With r²SCAN+rVV10 shifted to the HSE06 gap, we obtain for Tl2ZnCl4 [P21/m] an onset of direct absorption at 1 per μm of 4.68 eV, a calculated onset above band gap of 0.16 eV, an onset of direct absorption at 10 per μm of 5.07 eV, a direct absorption at 589 nm of 0.00 per μm and an efficiency of an ideal solar cell 0.5 μm thick by direct absorption of 0.0 %.
Calculations on CdTl2GeTe4 [#121] with r²SCAN+rVV10 yield a mean Bader charge (Tl) of 0.48 e, a mean Bader charge (Cd) of 0.60 e, a mean Bader charge (Ge) of 0.45 e and a mean Bader charge (Te) of -0.50 e.
With r²SCAN+rVV10, we obtain for HgCd3Br8 [R-3m] a mean Bader charge (Hg) of 0.77 e, a mean Bader charge (Cd) of 1.08 e and a mean Bader charge (Br) of -0.50 e.
Calculations on Zn10MgSc [#47] with r2SCAN yield a unscreened plasma energy of free electrons of 5.08 eV, a least unscreened plasma energy over polarisations of 4.41 eV, a lowest plasmon of 12.55 eV, a plasmonic quality −ε1/ε2 at 633 nm of 0.02, a sunlight absorbed by an opaque piece of 34 % and a daylight through a 10 nm film of 15 %.
With r2SCAN, we obtain for GaIr4Y2Ge3 [#115] (remark: metallic, and in good metals electrons carry most of the heat) a bulk over shear modulus of 3.98, a longitudinal sound speed of 4.47 km/s, a transverse sound speed of 1.94 km/s, a mean sound speed of 2.19 km/s, a Debye temperature of 250 K and a minimum lattice thermal conductivity of 0.68 W/(m K).
Calculations on Ag2Pd5Ti [#139] with r2SCAN yield an interband ε2 (0.5 eV) of 51, an interband ε2 (0.75 eV) of 51, an interband ε2 (1 eV) of 59, an interband ε2 (1.25 eV) of 45, an interband ε2 (1.5 eV) of 37 and an interband ε2 (2 eV) of 45.
With r2SCAN, we obtain for GdAuIn [P-62m] an elastic constant (C11) of 143 GPa, an elastic constant (C12) of 47.8 GPa, an elastic constant (C13) of 84.0 GPa, an elastic constant (C33) of 100 GPa and an elastic constant (C44) of 57.1 GPa.
Calculations on SnAgY [#186] with r2SCAN yield a volume of 23.8 Å³ per atom.